Sr2Rh3Sn in R-3m / r2SCAN / width of the hyperbolic frequency range 0.00 eV / average interband contribution to Im(ε) in the 800–2500 nm range 35
AlAg2La3 in P4/mmm, tetragonal / r2SCAN / width of the hyperbolic frequency range 0.00 eV / average interband contribution to Im(ε) in the 800–2500 nm range 37
GaLa2 in Pnma, orthorhombic / r2SCAN / width of the hyperbolic frequency range 0.00 eV / average interband contribution to Im(ε) in the 800–2500 nm range 45
InNi2Ac2 in Cmmm, orthorhombic / r2SCAN / width of the hyperbolic frequency range 0.00 eV / average interband contribution to Im(ε) in the 800–2500 nm range 40
ZnNi2Sr in R3m, rhombohedral / r2SCAN / width of the hyperbolic frequency range 0.11 eV / average interband contribution to Im(ε) in the 800–2500 nm range 17
Zn5CuLa6 in Immm, orthorhombic / r2SCAN / width of the hyperbolic frequency range 0.00 eV / average interband contribution to Im(ε) in the 800–2500 nm range 29
AuPd3YB in P6/mmm, hexagonal / r2SCAN / width of the hyperbolic frequency range 0.00 eV / average interband contribution to Im(ε) in the 800–2500 nm range 35
Bi3In2Mg2 in P-1, triclinic / r²SCAN+rVV10 / width of the hyperbolic frequency range 0.08 eV / average interband contribution to Im(ε) in the 800–2500 nm range 42
Ca2MgIn2 in P4/mbm / r2SCAN / width of the hyperbolic frequency range 0.00 eV / average interband contribution to Im(ε) in the 800–2500 nm range 33
AlGaSc2 in Pmma, orthorhombic / r2SCAN / width of the hyperbolic frequency range 0.00 eV / average interband contribution to Im(ε) in the 800–2500 nm range 24
Bi3La4Ca2N2 in I4/mmm, tetragonal / r²SCAN+rVV10 / width of the hyperbolic frequency range 0.08 eV / average interband contribution to Im(ε) in the 800–2500 nm range 3.2
Sc3TeS in P2_1/m, monoclinic / r2SCAN / width of the hyperbolic frequency range 0.00 eV / average interband contribution to Im(ε) in the 800–2500 nm range 26
CuMnCaC in P4/nmm, tetragonal / r2SCAN / width of the hyperbolic frequency range 0.00 eV / average interband contribution to Im(ε) in the 800–2500 nm range 29
Zn3In in Cmcm / r2SCAN / width of the hyperbolic frequency range 0.00 eV / average interband contribution to Im(ε) in the 800–2500 nm range 62
BaCu2Ga2Al in Cmcm / r2SCAN / width of the hyperbolic frequency range 0.00 eV / average interband contribution to Im(ε) in the 800–2500 nm range 30
ScNiRh in Imma / r2SCAN / width of the hyperbolic frequency range 0.00 eV / average interband contribution to Im(ε) in the 800–2500 nm range 52